Calculated properties

* orthorhombic SrYAgSTe2 [Cmcm]: r2SCAN formation energy per atom -1.57 eV/atom
* Sr6MgAg, (100) thin film, thickness ≈ 9 Å, indexed as {110} in the underlying tetragonal cell, In substituted for the outermost Mg: HSE06 calculated band gap 0.00 eV
* orthorhombic Y4MnGe8 [Pmm2], neutral manganese-on-germanium antisite (site 2 of 8), 26-site supercell, all Δμ = 0 relative to the elemental phases: r2SCAN (remark: doubtful) defect formation enthalpy ΔH_f 1.39 eV
* orthorhombic Mn3VCr3Ru [Pmmm]: SevenNet-l3i5 (machine-learned potential) θ_D from elastic constants 417.5 K
* monoclinic Y3Se2S2 [C2/m]: MACE-MPA-0 (machine-learned potential) average volume per atom 25.9 Å³/atom
* tetragonal Zr2NbAu(110) slab [P4/mmm], 9.7 Å thick layer: PBEsol E_vac − E_F 4.13 eV
* hexagonal HfZrSbAs [P6_3mc], neutral antimony-on-arsenic antisite, 32-site supercell: BEEF-vdW density of states within about 0.4 eV of the Fermi energy 0.325 states/eV per atom
* Ca3Mg4Sc [P4/mmm], (110) surface, 5.3 Å film: MS-B86bl (remark: doubtful) density of states within about 0.2 eV of the Fermi energy 0.991 states/eV per atom
* ScTiSi [P4/nmm], (001) surface, 7.2 Å film: HSE06 calculated band gap 0.00 eV
* trigonal K2SiH6 [P-3m1]: PET-OMAD-S (machine-learned potential) formation energy per atom -0.20 eV/atom
* La5Ag2Sb [I4/mcm], neutral La vacancy (12-fold site), 32-atom cell, from the pure elements: r2SCAN+SOC (remark: doubtful: it includes the strain energy of another functional's geometry) defect formation enthalpy ΔH_f 1.27 eV
* CsCaI3 [R-3c]: r2SCAN (remark: doubtful) direction-averaged hole mass m_h (harmonic mean) 1.518 m₀